First-principles data

At the binary-encounter-Bethe (BEB) theory on Hartree-Fock orbitals with an ωB97M-V threshold level, gaseous InH3(C2H4) (name: (ethylene)trihydridoindium) (remark: not checked against measurements) shows a kiz (Maxwellian, Te = 2 eV) of 3.6e-16 m³/s, a kiz (Maxwellian, Te = 3 eV) of 2.7e-15 m³/s, a kiz (Maxwellian, Te = 5 eV) of 1.6e-14 m³/s and a kiz (Maxwellian, Te = 10 eV) of 7.8e-14 m³/s.
At the binary-encounter-Bethe (BEB) theory on Hartree-Fock orbitals with an ωB97M-V threshold level, gaseous As(vinyl)3 (name: trivinylarsine) (remark: not checked against measurements) shows a kiz (Maxwellian, Te = 2 eV) of 7.2e-16 m³/s, a kiz (Maxwellian, Te = 3 eV) of 5e-15 m³/s, a kiz (Maxwellian, Te = 5 eV) of 2.9e-14 m³/s and a kiz (Maxwellian, Te = 10 eV) of 1.4e-13 m³/s.
At the binary-encounter-Bethe (BEB) theory on Hartree-Fock orbitals with an ωB97M-V threshold level, gaseous Cd(OH)2 (name: dihydroxocadmium) (remark: not checked against measurements) shows a kiz (Maxwellian, Te = 2 eV) of 1.3e-16 m³/s, a kiz (Maxwellian, Te = 3 eV) of 1.2e-15 m³/s, a kiz (Maxwellian, Te = 5 eV) of 8.2e-15 m³/s and a kiz (Maxwellian, Te = 10 eV) of 4.6e-14 m³/s.
According to binary-encounter-Bethe (BEB) theory on Hartree-Fock orbitals with an ωB97M-V threshold, gaseous AlCl(AsH3) (name: (arsine)chloroaluminium) (remark: not checked against measurements) has a kiz (Maxwellian, Te = 2 eV) of 6.9e-16 m³/s, a kiz (Maxwellian, Te = 3 eV) of 4.5e-15 m³/s, a kiz (Maxwellian, Te = 5 eV) of 2.4e-14 m³/s and a kiz (Maxwellian, Te = 10 eV) of 1.1e-13 m³/s.